According to hybrid DFT (HSE06), Ag$_{2}$Ba (space group #191) has a near-Fermi-level density of states (DOS, window half-width ≈ 0.4 eV) of 0.379 states/eV per atom. At the HISS level, Y4Hf3ZrPb4 (space group C2/m) shows a near-Fermi-level density of states (DOS, window half-width ≈ 0.4 eV) of 0.832 states/eV per atom. At the SOGGA11 level, Ge$_{3}$IrSr (space group #42) shows a near-Fermi-level density of states (DOS, window half-width ≈ 0.4 eV) of 0.385 states/eV per atom. At the vdW-DF-cx level, N$_{6}$NbTi$_{2}$W$_{3}$ (space group #146) shows a near-Fermi-level density of states (DOS, window half-width ≈ 0.4 eV) of 0.331 states/eV per atom. At the DFT-PBEsol level, Si5C (space group P-6m2) (-3% uniaxial strain along [1-100]) shows a near-Fermi-level density of states (DOS, window half-width ≈ 0.4 eV) of 0.164 states/eV per atom, a strain-induced change in total energy of 6.122 meV/atom and a uniaxial tensile stress (negative in compression) of -4.150 GPa. According to DFT (r2SCAN), AsGaIn$_{3}$N$_{2}$Sb (space group #8) has a near-Fermi-level density of states (DOS, window half-width ≈ 0.4 eV) of 0.094 states/eV per atom and an energy of mixing ΔE$_{mix}$ (reference states: In$_{3}$GaN$_{2}$As$_{2}$ and In$_{3}$GaN$_{2}$Sb$_{2}$, both in space group Cm) of -3.552 meV/atom. At the DFT-PBEsol level, BiK$_{4}$Pb$_{2}$Sb$_{3}$ (space group #8) shows a near-Fermi-level density of states (DOS, window half-width ≈ 0.4 eV) of 0.495 states/eV per atom, a highest phonon frequency at q = 0 for the cell used in the calculation of 148.2 cm-1 and an energy of mixing ΔE$_{mix}$ (reference states: K$_{2}$PbSb$_{2}$ and K$_{2}$PbBi$_{2}$, both in space group Ibam) of 0.609 meV/atom. At the DFT-PBEsol level, HfPd$_{5}$ (space group #10) shows a near-Fermi-level density of states (DOS, window half-width ≈ 0.4 eV) of 0.547 states/eV per atom and a highest phonon frequency at q = 0 for the cell used in the calculation of 218.5 cm-1. According to DFT-PBEsol, LuSc3Ti2Co6 (space group Cm) has a near-Fermi-level density of states (DOS, window half-width ≈ 0.4 eV) of 0.678 states/eV per atom, a DOS spin polarization near E$_{F}$ of 10.58 %, a largest on-site spin moment of 0.538 μ_B and an energy of mixing ΔE$_{mix}$ (reference states: Sc$_{2}$TiCo$_{3}$ and Lu$_{2}$TiCo$_{3}$, both in space group Cmmm) of 5.953 meV/atom. At the AM05 level, Cu$_{2}$Nb$_{3}$ (space group #139) shows a near-Fermi-level density of states (DOS, window half-width ≈ 0.4 eV) of 0.607 states/eV per atom. According to DFT (LDA), Ge$_{3}$Pd$_{5}$Pt (space group #38) has a near-Fermi-level density of states (DOS, window half-width ≈ 0.4 eV) of 0.228 states/eV per atom and an energy of mixing ΔE$_{mix}$ (reference states: Pt$_{2}$Ge and Pd$_{2}$Ge, both in space group P-62m) of -14.46 meV/atom. At the SCAN+rVV10 level, GeHfSe$_{4}$ (space group #88) (uniaxially strained by -1.2% along [100]) shows a near-Fermi-level density of states (DOS, window half-width ≈ 0.4 eV) of 0.231 states/eV per atom. At the hybrid DFT (HSE06) level, ordered Zr$_{0.5}$Ti$_{0.5}$ (space group #187) (SL with (m, n) = (3, 3)) shows a near-Fermi-level density of states (DOS, window half-width ≈ 0.4 eV) of 0.746 states/eV per atom. According to TPSS, GePtSi$_{2}$Sr (space group #42) has a near-Fermi-level density of states (DOS, window half-width ≈ 0.4 eV) of 0.307 states/eV per atom. At the DFT-PBEsol level, Ba$_{4}$PPd (space group #10) shows a near-Fermi-level density of states (DOS, window half-width ≈ 0.4 eV) of 0.788 states/eV per atom and a highest phonon frequency at q = 0 for the cell used in the calculation of 207.3 cm-1. At the DFT-PBEsol level, Cd$_{3}$Hf$_{2}$In$_{6}$La (space group #12) (fixed LaHf$_{2}$Zn$_{3}$In$_{6}$ cell) shows a near-Fermi-level density of states (DOS, window half-width ≈ 0.4 eV) of 0.344 states/eV per atom. According to hybrid DFT (HSE06), Co$_{2}$FeIr$_{6}$Zr$_{3}$ (space group #12) (remark: not the ground state; doubtful: the cell isn't fully relaxed) has a near-Fermi-level density of states (DOS, window half-width ≈ 0.4 eV) of 0.288 states/eV per atom, a DOS spin polarization near E$_{F}$ of -52.38 %, a largest on-site spin moment of 3.643 μ_B and an energy of mixing ΔE$_{mix}$ (reference states: ZrIr$_{2}$Co and ZrIr$_{2}$Fe, both in space group P4/mmm) of -164.6 meV/atom. According to DFT-PBEsol, CoNiPt$_{2}$ (space group #12) has a near-Fermi-level density of states (DOS, window half-width ≈ 0.4 eV) of 1.214 states/eV per atom, a DOS spin polarization near E$_{F}$ of -53.70 %, a highest phonon frequency at q = 0 for the cell used in the calculation of 257.7 cm-1 and a largest on-site spin moment of 1.919 μ_B. At the DFT (LDA) level, Pb3ZnSn2Te6 (space group Amm2) (on the lattice of Pb3CdSn2Te6) shows a near-Fermi-level density of states (DOS, window half-width ≈ 0.4 eV) of 0.160 states/eV per atom. At the DFT-PBEsol level, In4Co4BiSb3 (space group P-43m) (+2% uniaxial strain along [110], other dimensions held) shows a near-Fermi-level density of states (DOS, window half-width ≈ 0.4 eV) of 0.772 states/eV per atom, a strain-induced change in total energy of 3.600 meV/atom and a uniaxial tensile stress (negative in compression) of 2.936 GPa. According to WC, La$_{5}$O$_{12}$Si$_{2}$ (space group #12) has a near-Fermi-level density of states (DOS, window half-width ≈ 0.4 eV) of 0.548 states/eV per atom. According to r2SCAN+SOC, Sb$_{3}$Sn (space group #25) has a near-Fermi-level density of states (DOS, window half-width ≈ 0.4 eV) of 0.414 states/eV per atom. At the HSEsol level, Ag$_{2}$Cu$_{2}$LaLuZn$_{6}$ (space group #44) (+0.8% isotropic strain within the (010) plane) shows a near-Fermi-level density of states (DOS, window half-width ≈ 0.4 eV) of 0.396 states/eV per atom, a strain-induced change in total energy of 1.126 meV/atom and a mean in-plane stress σ$_{∥}$ (positive = tensile) of 1.276 GPa. At the hybrid DFT (HSE06) level, AlIn$_{3}$Zn$_{2}$Zr$_{6}$ (space group #107) shows a near-Fermi-level density of states (DOS, window half-width ≈ 0.4 eV) of 0.548 states/eV per atom.